First-principles data

Q: What does PBEsol ΔSCF on r2SCAN+rVV10 geometries give for a surface Ru atom (bonded to 9 Ru, and to Cl of the adsorbate; 1.2 Å below the adsorbate-free surface's top heavy atom; one of 2 alike) beside intact adsorbed InCl3 on Ru(0001) slab with an ordered (2×2) overlayer of O adatoms in threefold hcp positions (¼ monolayer) (surface concentration Γ = 0.99 nm⁻²) (remark: its lab check passed, but had no case like this; partly dissociated, with a bond stretched by over 18%; at best metastable, as a reacted form is lower)?
A: The ruthenium 3d5/2 electron binding energy below the Fermi level after calibration against a single experimental peak is 279.75 eV and the Ru 3d5/2 core-level shift with respect to the substrate line is -0.24 eV.

Task: estimate the PBEsol ΔSCF on r2SCAN+rVV10 geometries result for a surface Ru atom (bonded to H, 6 Al and 4 Ru, and to Si of the adsorbate; 0.1 Å above the adsorbate-free surface's top heavy atom; one of 2 alike) beside reacted SiH4 (split into SiH2 (on Ru) and 2 × H (on Ru)) on clean RuAl(110) (surface concentration Γ = 1.00 nm⁻²) (remark: its lab check passed, but had no case like this; its calibration, in a metal, may not carry over; other products may be lower).
Answer: ruthenium 3d5/2 electron binding energy below the Fermi level after calibration against a single experimental peak 278.91 eV